Task: estimate the r²SCAN+rVV10 result for bcc W(110) on top of SrCN2(01-12).
Answer: minimum interfacial distance 2.12 Å and dipole potential step across the interface 2.71 eV

Task: estimate the r²SCAN+rVV10 result for Cmcm Fe3Al2Si4(001) on P-3m1 HfS2(0001).
Answer: minimum interfacial distance 2.27 Å and dipole potential step across the interface -1.19 eV

Task: estimate the r²SCAN+rVV10 result for Co2AlSi2(01-11) on top of orthorhombic BaTiO3(010).
Answer: minimum interfacial distance 1.79 Å and dipole potential step across the interface 1.13 eV

Task: estimate the r²SCAN+rVV10 result for PdTe2(0001) on top of CaAgP(10-10).
Answer: minimum interfacial distance 2.57 Å and dipole potential step across the interface 1.13 eV

Task: estimate the r²SCAN+rVV10 result for NiTe2(0001) on top of InSe(0001) (P-6m2).
Answer: minimum interfacial distance 3.71 Å and dipole potential step across the interface 0.06 eV

Task: estimate the r²SCAN+rVV10 result for P63/mmc Tc(10-11) on I41/amd HfSiO4(110).
Answer: minimum interfacial distance 2.05 Å and dipole potential step across the interface 0.24 eV

Q: What does r²SCAN+rVV10 give for Ti3Al(0001) on top of InGaP2(100) [zincblende (110)]?
A: The minimum interfacial distance is 2.32 Å and the dipole potential step across the interface is -0.27 eV.

Q: What does r²SCAN+rVV10 give for Mo(110) on top of BAs(110)?
A: The minimum interfacial distance is 2.18 Å and the dipole potential step across the interface is -0.22 eV.

Task: estimate the r²SCAN+rVV10 result for I4/mcm Co2B(101) on Pmna PdP2O6(210).
Answer: minimum interfacial distance 1.46 Å and dipole potential step across the interface -3.67 eV

Q: What does r²SCAN+rVV10 give for I4/mmm TiAl3(112) on Fm-3m Cs2PbCl6(100)?
A: The minimum interfacial distance is 2.26 Å and the dipole potential step across the interface is -0.68 eV.

Task: estimate the r²SCAN+rVV10 result for BiTi8O7(010) on top of BeO(10-10).
Answer: minimum interfacial distance 2.44 Å and dipole potential step across the interface 0.35 eV

Task: estimate the r²SCAN+rVV10 result for VRh3(100) on top of cubic PbTiO3(100).
Answer: minimum interfacial distance 1.92 Å and dipole potential step across the interface 1.00 eV

Q: What does r²SCAN+rVV10 give for Pm-3m ScRh3(100) on I-42d CuInTe2(001)?
A: The minimum interfacial distance is 2.49 Å.

Task: estimate the r²SCAN+rVV10 result for δ-NbN(100) on top of Si(100).
Answer: minimum interfacial distance 1.80 Å and dipole potential step across the interface -1.87 eV

Task: estimate the r²SCAN+rVV10 result for Ag3Sn(100) on top of AlN(10-10).
Answer: minimum interfacial distance 2.21 Å and dipole potential step across the interface 0.32 eV

Task: estimate the r²SCAN+rVV10 result for MoP2(111) on top of AgGaS2(101).
Answer: minimum interfacial distance 2.43 Å and dipole potential step across the interface -0.05 eV

Task: estimate the r²SCAN+rVV10 result for Nb2Se3(10-1) on top of PbTe(100).
Answer: minimum interfacial distance 3.37 Å and dipole potential step across the interface 0.35 eV

Task: estimate the r²SCAN+rVV10 result for P6/mmm TaB2(0001) on Pbcn BiVO4(010).
Answer: minimum interfacial distance 2.00 Å and dipole potential step across the interface 0.01 eV

Task: estimate the r²SCAN+rVV10 result for Ti5Si3(10-10) on top of ZnTe(110).
Answer: minimum interfacial distance 2.56 Å and dipole potential step across the interface -0.64 eV

Task: estimate the r²SCAN+rVV10 result for Fe3Si(110) on top of PbZrO3(001).
Answer: minimum interfacial distance 1.97 Å and dipole potential step across the interface 1.65 eV

Task: estimate the r²SCAN+rVV10 result for Hf2Si(211) on top of Ba2NF(10-14).
Answer: minimum interfacial distance 2.04 Å and dipole potential step across the interface 3.21 eV

Q: What does r²SCAN+rVV10 give for Im-3m Ta(110) on Imma NiFe2O4(100) [spinel (110)]?
A: The minimum interfacial distance is 2.05 Å and the dipole potential step across the interface is -0.36 eV.

Task: estimate the r²SCAN+rVV10 result for Fd-3m Bi2Ir2O7(111) on R-3m RbSmO2(0001).
Answer: minimum interfacial distance 2.92 Å and dipole potential step across the interface 4.09 eV

Q: What does r²SCAN+rVV10 give for ThTe(110) on top of cubic CdSe(110)?
A: The minimum interfacial distance is 2.90 Å and the dipole potential step across the interface is -1.82 eV.

Task: estimate the r²SCAN+rVV10 result for Hf(0001) on top of InN(11-20).
Answer: minimum interfacial distance 2.01 Å and dipole potential step across the interface -0.10 eV

Task: estimate the r²SCAN+rVV10 result for tetragonal MoO2(001) on top of GeS(001).
Answer: minimum interfacial distance 1.86 Å and dipole potential step across the interface -0.10 eV

Q: What does r²SCAN+rVV10 give for Pm-3m TiIr3(111) on Pnnm FeP2(010)?
A: The minimum interfacial distance is 2.27 Å and the dipole potential step across the interface is -0.16 eV.

Task: estimate the r²SCAN+rVV10 result for FeCo(110) on top of BaGeF6(01-12).
Answer: minimum interfacial distance 2.07 Å and dipole potential step across the interface 1.02 eV

Task: estimate the r²SCAN+rVV10 result for PtIn2(111) on top of YSF(0001).
Answer: minimum interfacial distance 2.28 Å and dipole potential step across the interface -0.72 eV

Q: What does r²SCAN+rVV10 give for P63/mmc Ti(0001) on F-43m ZrCoBi(110)?
A: The minimum interfacial distance is 2.50 Å and the dipole potential step across the interface is 1.13 eV.

Q: What does r²SCAN+rVV10 give for ZrTe2(0001) on top of TlF3(101)?
A: The minimum interfacial distance is 2.96 Å and the dipole potential step across the interface is -2.51 eV.

Task: estimate the r²SCAN+rVV10 result for Ga(111) on top of As2Se3(010).
Answer: minimum interfacial distance 2.51 Å and dipole potential step across the interface -0.63 eV